Calculated properties

Within transition-state theory on ωB97M-V//r2SCAN+rVV10, the reaction C3H9Si* + H2 → C3H10Si + H* at a full inhibitor layer of (dimethylamino)trimethylsilane (bound by SiMe3(NMe2) + H* → SiC3H9* + C2H7N; 2.5 per nm²) on a-HfO2 (6.7 OH/nm²) (10 Pa gas pressure, 1.19 nm² cell) (remark: r2SCAN+rVV10 missed its lab check on layers' densities and losses; one patch of a glass that a learned potential made; with estimated vibrations) is found to have a log10 of the net turnover frequency in s⁻¹ at 150 °C, neglecting competing reactions of -26.7, a log10 of the net turnover frequency in s⁻¹ at 250 °C, neglecting competing reactions of -21.2, a log10 of the net turnover frequency in s⁻¹ at 350 °C, neglecting competing reactions of -17.5 and a log10 of the net turnover frequency in s⁻¹ at 450 °C, neglecting competing reactions of -14.8. Within r2SCAN+rVV10, the reaction SbH3(g) → SbH2* + H* (dissociative adsorption) at two neighbouring top atoms (bare Si and bare Si) on otherwise hydrogen-terminated Si(111) surface (1.15 nm² slab cell) (remark: not checked against measurements) is found to have an adsorption energy before reaction (negative if bound) of -0.74 eV and an energy change on going from the separated reactants to the product of -2.90 eV. Within r2SCAN+rVV10, a shorted capacitor of wurtzite Al0.75Sc0.25N (0001) between N-ended ZrN(111) electrodes (8 cation planes thick, ordered alloy with zigzag chains of the rarer cation, rock-salt ZrN strained to fit the film, single domain, at the interface that the polarization points toward) (remark: not checked against measurements; an electrode reconstructed; an interface reacted) is found to have an interfacial Al–Zr contact density (Al in the film, Zr in the electrode) of 25.1 per nm², a shortest Al(film)–Zr(electrode) distance of 3.48 Å, a mean interfacial bond length between film Al and electrode Zr of 3.50 Å, an interfacial Sc–Zr contact density (Sc in the film, Zr in the electrode) of 8.4 per nm², a shortest Sc(film)–Zr(electrode) distance of 3.59 Å and a mean interfacial bond length between film Sc and electrode Zr of 3.60 Å. Within BEEF-vdW on rescaled rev-vdW-DF2 geometries, substitutional Mg at the W site 3.1 Å below the Si-terminated (112) surface of tetragonal WSi2 (remark: the same calculation in rev-vdW-DF2 missed its lab check on pure metals) is found to have a Mg-for-W substitution energy vs. solid magnesium and tungsten of 2.12 eV and an E_seg (vs. equivalent site 5.1 Å deep, negative when this site is preferred) of -0.22 eV. Within r2SCAN+rVV10//rev-vdW-DF2, SiH3N(CH3)2(ads) → N(CH3)2(ads) + SiH3(ads) on RhSi(011) with Si termination, MnP structure type, axes b < a < c (remark: the same calculation in rev-vdW-DF2 missed its lab check; it probably has a faster way to split) is found to have an energy barrier for the surface reaction from the adsorbed initial state of 0.78 eV and a transition-state energy referenced to the vapour-phase reactant of -1.20 eV. the reaction Zn(Me-amd)* → Zn* + Me-amd* on Ru(0001) (Me-amd: N,N'-dimethylacetamidinate) was studied in RPBE//rev-vdW-DF2, where its energy barrier for the surface reaction from the adsorbed initial state equals 0.01 eV. Within r2SCAN ΔSCF on r2SCAN+rVV10 geometries, a surface Ru atom (bonded to 6 Al and 4 Ru, and to Cl of the adsorbate; 0.1 Å above the adsorbate-free surface's top heavy atom; one of 3 alike) beside reacted GaCl3 (split into ClGa (on Ru) and 2 × Cl (on Al and Ru)) on bare RuAl(110) (coverage 1.00 per nm²) (remark: its lab check passed, but had no case like this; its calibration, in a metal, may not carry over; other products may be lower) is found to have a BE(Ru 3d5/2) relative to the Fermi edge with single-line experimental calibration of 278.64 eV. An O atom (bonded to 2 In and 2 Ga; 3.80 Å from the defect) at an O vacancy holding two H (charge +2; as one H on metal and a hydroxyl; the missing O was bonded to 1 In and 3 Zn; nearest metals In at 2.0 Å, Zn at 2.1 Å, Zn at 2.3 Å, Zn at 2.8 Å and Zn at 3.1 Å) in amorphous In-Ga-Zn-O (In:Ga:Zn = 3:1:1) was studied in DFT-r2SCAN (remark: such values missed their lab check; a learned potential made the glass), where its NQCC C_Q for ¹⁷O equals 3.83 MHz and its electric field gradient asymmetry parameter equals 0.22.